{"formula": "MoP4", "sg": "C2/c", "xc": "r2SCAN+rVV10", "formation energy from the elements [eV/atom]": -0.41}
{"formula": "tetragonal Cr1 F6 Li1 Mn1", "sg": "P42nm", "xc": "r2SCAN meta-GGA", "largest site-resolved magnetic moment [μ_B]": 4.20, "saturation magnetic polarisation Js [T]": 0.00, "energy change from FM to the most stable non-FM ordering [meV per magnetic atom]": -3, "experimental value": "Cr1 F6 Li1 Mn1 (phase not stated): saturation moment per atom = 0.456 μB (4.2 K)"}
{"formula": "cubic O2 Si1", "sg": "F-43m", "xc": "DFT (PBE)", "magnetic moment per atom [μB/atom]": 0.00}
{"formula": "rhombohedral C5 Mo2 Ti3", "sg": "R-3m", "xc": "DFT (PBE)", "magnetic moment per atom [μB/atom]": 0.00}
{"formula": "Be5Ga4B6S20", "sg": "I-4", "xc": "HSE06, on the structure from HSEsol", "HSE06 electronic dielectric constant": 5.81}
{"formula": "CaMn2O4", "sg": "Fddd", "xc": "HSE06 hybrid DFT", "magnetic moment per atom [μB/atom]": 0.00}
{"formula": "triclinic Li2 O5 Si1 Ti1", "sg": "P1", "xc": "r2SCAN meta-GGA", "magnetic moment per atom [μB/atom]": 0.00}
{"formula": "(C3H3N3)2(I2)", "sg": "P-1", "xc": "r2SCAN+D4", "formation energy from the elements [eV/atom]": 0.08}
{"formula": "CsCrCl3", "sg": "Cmcm", "xc": "r2SCAN+U", "largest site-resolved magnetic moment [μ_B]": 3.44, "saturation magnetic polarisation Js [T]": 0.00, "energy change from FM to the most stable non-FM ordering [meV per magnetic atom]": -49, "experimental value": "CsCrCl3 (phase not stated): ordered moment = 3.2 μB (for Cr, neutron diffraction)"}
{"formula": "LiBa4SbSe3", "sg": "P63/mmc", "xc": "r2SCAN meta-GGA", "formation energy from the elements [eV/atom]": -1.97}
{"formula": "triclinic Mn5 O12 Zn3", "sg": "P1", "xc": "DFT (PBE)", "mass density [g/cc]": 5.49, "E_hull (compound itself excluded from the hull) [meV/atom]": 12, "atomisation energy per atom [eV/atom]": 4.61}
{"formula": "tetragonal Cr2 O6 Ru1", "sg": "P42/mnm", "xc": "DFT (PBE)", "atomic volume [A^3/atom]": 10.0}